First-principles data

[rev-vdW-DF2] Au on Rh(100) in pseudomorphic registry (remark: the same calculation in r2SCAN+rVV10 missed its lab check on wetting): energy per atom to add monolayer 1 from the unstrained bulk metal (negative if it wets) = -0.49 eV, energy per atom to add monolayer 2 from the unstrained bulk metal = 0.05 eV, energy per atom to add monolayer 3 from the unstrained bulk metal = 0.08 eV, change in surface energy from the first monolayer, against the bulk metal = -1.07 J/m², binding energy per atom of the first monolayer against free atoms (positive if bound) = 3.86 eV, energy per atom to bury the first monolayer under the substrate's top layer = 1.04 eV
[BEEF-vdW on rev-vdW-DF2 geometries] bare Mo(110), ordered monolayer of the phosphonic acid C6H7O3P (R-PO(OH)2 → RPO3* + H2, R = phenyl), 4.77 molecules per nm², 2 per cell (remark: not checked against measurements): reaction energy per molecule (from the uncoated surface and the gas, negative if favourable) = -2.67 eV, work function of the uncoated surface = 4.80 eV
[rev-vdW-DF2] RhH(PF3)2* → RhH(PF3)* + PF3* on Rh(111): Rh-F distance in the transition state (breaking bond) = 2.73 Å, magnitude of the transition state's imaginary frequency (rigid slab) = 36 cm-1, net Bader charge on the adsorbate in the transition state = 0.01 e, zero-point correction to the forward barrier = -0.04 eV
[CCSD(T)//ωB97X-D3(BJ)] the gas-phase dissociation AuI → Au + I (remark: not checked against measurements; includes a large, rough spin-orbit shift): bond dissociation energy at 0 K = 2.31 eV